First-principles data

HSE06-D3//r²SCAN+rVV10 run on AsMe3 adsorbed on α-cristobalite SiO2(101) with 4.9 single silanols per nm², adsorbed as the whole molecule, 0.61 per square nanometre (remark: the same calculation in r2SCAN+rVV10 missed its lab check) finished: adsorption energy, negative when adsorption is favourable = -0.68 eV